Calculated properties

Compound, System, Method, Remark, d(Mg–Ga) at the TS (bond formed) [Å], d(C–N) at the TS (bond formed) [Å], "TS bond length r(Mg–C), shortest of 5 bonds broken in the reaction [Å]", Length of the longest of 5 scissile Mg–C bonds in the TS geometry [Å], Lower limit of the transition-state imaginary frequency [cm-1]
GaN(11-20) surface without adsorbates, "reaction Mg(C5H5)2(g) → MgC5H5* + C5H5* (dissociative adsorption; MgC5H5 goes to the Ga atom and C5H5 to the N atom) at two top atoms that surface each other across a trough (bare Ga and bare N), 1.14 nm² cell", r2SCAN+rVV10, crowded by its periodic images; the saddle covers only a later part of the step, 2.93, 1.91, 2.31, 4.45, 325